Calculated properties

Task: estimate the r2SCAN with a full core hole result for an O atom (neighbours Ga at 1.85 Å (which has 4 O), Zn at 1.94 Å (4 O), In at 2.15 Å (4 O); 2.47 Å from the defect) at an O vacancy (charge +2; the missing O was bonded to 1 In, 1 Ga and 1 Zn; nearest metals In at 2.3 Å, Zn at 2.4 Å, Ga at 2.8 Å, In at 3.1 Å and Ga at 3.4 Å) in amorphous InGaZnO4 of low density (5.24 g/cm³) (remark: such values missed their lab check; a learned potential made the glass).
Answer: O K-edge absorption onset shift relative to the same atom without the defect -0.06 eV and E_centroid(with defect) − E_centroid(without defect) for the same atom's O K-edge absorption -0.09 eV

Q: What does r2SCAN + defect scattering theory give for RhSi (Pnma) (remark: not checked against measurements; this defect holds the excess only above a site fraction of about 3e-08 at 400 °C; only the initial slope, as a whole at.% may add far less)?
A: The residual resistivity per at.% excess Rh in the dilute limit, with Rh_Si antisite defects is 261 micro-ohm cm.

Q: What does LAK on r2SCAN geometries give for an H atom (neighbours Ga at 1.58 Å (which has 3 O); nearest O at 2.54 and 2.59 Å) at an O vacancy holding two H (charge +1; as one H on metal and a hydroxyl; the missing O was bonded to 3 Ga; nearest metals Ga at 2.0 Å, Ga at 2.2 Å, Ga at 2.6 Å, Ga at 2.7 Å and Ga at 2.9 Å) in Ga2O3 in the amorphous phase (remark: not checked against measurements; a learned potential made the glass; this form is never the stable one in HSE06)?
A: The isotropic hyperfine coupling a_iso(¹H) is 20.9 MHz, the principal ¹H hyperfine coupling constant of least magnitude is 18.9 MHz, the ¹H hyperfine coupling tensor principal component (intermediate in magnitude) is 19.0 MHz and the largest-magnitude principal value of the ¹H hyperfine tensor is 24.7 MHz.

Q: What does r²SCAN give for interstitial F in amorphous In-Zn-O with an In/Zn atomic ratio of 5/1 (q = -1, μ3-fluoride, In–F = 2.17 Å, Zn–F = 2.27 and 2.35 Å) (remark: a learned potential made the glass)?
A: The highest defect-mode frequency in the harmonic, fixed-host approximation is 344 1/cm and the Bader charge of that F is -0.81 e.

Q: What does ωB97M-V//ωB97X-D3(BJ) give for gaseous Si(nBu)F3 (name: butyltrifluorosilane) (remark: not checked against measurements; the ion is at best metastable)?
A: The vertical electron detachment energy of the anion is 1.57 eV.

Q: What does r²SCAN give for Al2O3 (R-3c) (corundum lattice, loaded perpendicular to (10-10) at constant lateral cell dimensions) (remark: not checked against measurements)?
A: The ideal strength under uniaxial strain (first maximum of the true stress) is 38.5 GPa, the engineering strain at the peak of the tensile stress–strain curve is 13.4 % and the ideal strength σ_max normalised to the longitudinal elastic modulus is 0.077.

Q: What does ωB97M-V//ωB97X-D3(BJ) give for the gas-phase ion-pair formation e⁻ + SeCl(NHMe) → Se(NHMe)⁺ + Cl⁻ + e⁻ (remark: not checked against measurements)?
A: The 0 K thermochemical threshold energy is 7.08 eV.

Q: What does r2SCAN + one-dimensional multiphonon theory with HSE06 coupling give for the Hf interstitial (Hf_{i}) in Si-I (spin magnetic moments of 2 and 3 μB in charge states +2 and +1, respectively) (remark: the spin is unsure; from an extrapolated curve; other routes probably dominate; such values missed their lab check badly, and real capture can be far faster)?
A: The hole-capture cross section of the +1 charge state at 300 K, direct multiphonon process is 9e-18 cm².

Task: estimate the r2SCAN on HSE06 geometries result for a F–H defect pair (F_{O}–H_{i}) in ordered Hf0.5Zr0.5O2 (Pc) (polar orthorhombic phase, Hf and Zr in alternate (001) planes, charge +1, spin 1/2, on the O site with 1 Hf and 2 Zr at a mean 2.11 Å, about C1 symmetry, nucleus: Zr with 6 O at 2.10 to 2.40 Å and 1 F at 2.20 Å, with the most spin) (remark: hardly checked against measurements for such a metal; this charge is never the stable one; the orbital term is left out, and may be large; the isotropic part lacks core polarization; in a test radical the isotropic part was over 25% off the all-electron value).
Answer: ⁹¹Zr anisotropic hyperfine coupling constant b (A∥ = a + 2b) -10.7 MHz

Task: estimate the optB88-vdW//rev-vdW-DF2 result for the reaction SiH2N(C(CH3)(NCH3))(CH3)* → Me-amd* + SiH2* on Cu(111) (Me-amd: N,N'-dimethylacetamidinate) (remark: the same calculation in rev-vdW-DF2 missed its lab check).
Answer: activation energy from the adsorbed reactant 0.82 eV

Task: estimate the RPBE//rev-vdW-DF2 result for Ru(CH2CHCHCH2)(PhEt) adsorbed on Ru(10-11) (PhEt: ethylbenzene) (remark: the same calculation in rev-vdW-DF2 missed its lab check).
Answer: adsorption energy (negative values indicate binding) -1.96 eV and ΔEf (vs. Ru(s), CH4(g), H2(g)) 12.66 eV

Q: What does r2SCAN+rVV10 give for ML GeS (structure type: SnS) (uniaxial strain ε = +2% (armchair), other in-plane axis fixed, optimized from a polar initial guess) (remark: not checked against measurements)?
A: The minimum bond length d(Ge–S) for Ge in 5-fold coordination is 2.41 angstrom and the d_max(Ge–S) for 5-coordinated Ge is 3.56 angstrom.

Task: estimate the LC-ωPBE-D3(BJ)/SMD//B3LYP-D4 result for the aqueous cleavage of the Si-O bond of Si(OSiH3)(OH)2-OSiH3 (a cluster model of SiO2) by HF (1 further explicit water, etchant at 1 mol/L, associative path) (remark: this method missed its lab check).
Answer: Gibbs free energy of activation ΔG‡ at 25 °C for the greatest climb from the reactants or any previously reached minimum 83.8 kJ mol⁻¹ and log10 of the Eyring rate constant per bond (s⁻¹) at 25 °C and 1 M etchant -1.9

Task: estimate the transition-state theory on rev-vdW-DF2//r2SCAN+rVV10 result for the reaction O-H* + Ru(acac)2(CO)2 → O-Ru(acac)(CO)2* + Hacac (Ru(acac)2(CO)2 = bis(acetylacetonato)dicarbonylruthenium) at a full inhibitor layer of (dimethylamino)trimethylsilane (bound by SiMe3(NMe2) + H* → SiC3H9* + C2H7N; 2.8 per nm²), less one molecule per cell, on amorphous SiO2 with 4.1×10¹⁴ OH/cm² (A = 1.45 nm², P = 10 Pa) (remark: not checked against measurements; crowded by its periodic images; from a constrained structure, not a true saddle; one patch of a glass that a learned potential made; the slab has a lower form; the top may be a constrained point on the way into the layer; with estimated vibrations).
Answer: lg(r_net / s⁻¹) per site, competing pathways excluded, T = 150 °C -16.5, lg(r_net / s⁻¹) per site, competing pathways excluded, T = 250 °C -14.1 and lg(r_net / s⁻¹) per site, competing pathways excluded, T = 350 °C -12.4

Task: estimate the HSE06 result for the nitrogen vacancy with added oxygen near the interface between Si3N4 and (001) silicon (depth in Si = 0.1 Å, relative to interface 1) (remark: one site in one model; not checked against measurements).
Answer: oxygen binding energy (positive when bound, relative to the free atom) for a charge-conserving reaction at q = +1 8.25 eV, oxygen binding energy (positive when bound, relative to the free atom) for a charge-conserving reaction at q = 0 8.04 eV, oxygen binding energy (positive when bound, relative to the free atom) for a charge-conserving reaction at q = -1 7.64 eV, O binding energy with respect to the isolated atom, Fermi energy at the valence-band edge of Si (positive if binding is favourable) 8.25 eV, Eb vs. free O atom (EF at Si midgap, positive if bound) 8.04 eV and binding energy referenced to a single O atom in vacuum (n-type limit with EF at the Si CBM, positive for exothermic binding) 7.72 eV

Q: What does CCSD(T)//ωB97X-D3(BJ) give for the gas-phase dissociative ionization e⁻ + SiMe2I2 → SiMeI2⁺ + CH3 + 2 e⁻ (remark: not checked against measurements)?
A: The 0 K thermochemical threshold energy is 10.71 eV.

Q: What does RPBE//rev-vdW-DF2 give for the decomposition of chemisorbed or physisorbed Ti(NH2)Br4 to surface-bound Ti(NH2)Br3 and Br on N/Ti-terminated TiN(100)?
A: The activation energy from the adsorbed reactant is 0.47 eV.

Q: What does r2SCAN+rVV10 give for an N atom (bonded to 2 C and Si, and to Si of the surface) of intact adsorbed SiMe3(NMe2) on (111)-oriented CoSi2 with a bare surface ending in the atomic planes Si, Co, Si (coverage 0.91 × 10¹⁴ cm⁻²)?
A: The interatomic distance between bonded N and C atoms is 1.49 angstrom, the interatomic distance between bonded N and Si atoms is 1.86 angstrom, the adsorbate–substrate bond distance d(N–Si) is 2.07 angstrom and the height relative to the topmost heavy atom of the surface before adsorption is 2.3 angstrom.

Task: estimate the ωB97M-V//ωB97X-D3(BJ) result for gaseous SiH2(NEt2) (name: (diethylamido)dihydridosilicon) (remark: not checked against measurements).
Answer: IE_v 6.84 eV, adiabatic ionization energy 6.04 eV, vertical first electron affinity 0.39 eV, AEA 1.18 eV and vertical electron detachment energy of the anion 1.98 eV

Task: estimate the rev-vdW-DF2 result for the reaction CH3CH(O)CH2NCH2(a) → CH3CH(O)CH2NCH(a) + H(a) on δ-Ni2Si(100), Ni termination, b < a < c axis convention.
Answer: length of the breaking C-H bond in the transition state 1.70 angstrom, magnitude of the imaginary frequency at the transition state in the rigid-slab approximation 812 1/cm, net atomic Bader charges summed over the adsorbate in the transition state -1.08 e and ΔE_ZPE‡ for the forward reaction -0.16 eV

Q: What does HISS give for Cl on O's site in amorphous In-Ga-Zn oxide (In:Ga:Zn = 2:2:1) (at an O site originally bonded to Zn at 1.91 Å, In at 2.14 Å, In at 2.18 Å, In at 2.25 Å) (remark: a learned potential made the glass; not checked against measurements; one site in one model)?
A: The transition level (+/-) below Ec is -0.48 eV.

Task: estimate the HISS result for a Si dangling bond (backed by two Ge and one O) with As in place of the Si near the interface of HfO2/SiO2 on Si0.75Ge0.25(001) strained to Si (0.4 Å into Si0.75Ge0.25 from interface 4, bottom Si0.75Ge0.25 (001) face / SiO2) (remark: one site in one model; shallow levels aren't counted).
Answer: lowest-energy charge state over the entire Si0.75Ge0.25 bandgap 0.00 e

Task: estimate the HISS result for V_O + N near the interface of a-Al2O3 on a-InGaZn4O7 (at a depth of 5.2 Å in amorphous Al2O3 from interface 1) (remark: one site in one model; shallow levels aren't counted).
Answer: stable charge state at the VBM of amorphous InGaZn4O7 1 e and q at EF = E_CBM of amorphous InGaZn4O7 -1 e

Q: What does r2SCAN+rVV10 give for the reaction Si-O + NH3 → Si-NH2 + H-O of one molecule with one Si-O bond in organosilica glass (SiCOH) with equimolar CH3 and Si (model composition Si22C22O33H66) (at a typical Si–O–Si linkage of 133°, breaking bond 1.63 Å, target Si bonded to 3 O and 1 C, leaving O to 2 Si) (remark: the glass is a bond-switching model)?
A: The zero-point correction ΔE_ZPE for the intact molecule adjacent to the bond before reaction (vs. isolated molecule and pristine glass) is 0.07 eV, the ΔE_ZPE at the TS (vs. free gas + empty glass) is 0.07 eV and the zero-point contribution to the energy of reaction (referenced to the isolated molecule and pristine glass) is 0.07 eV.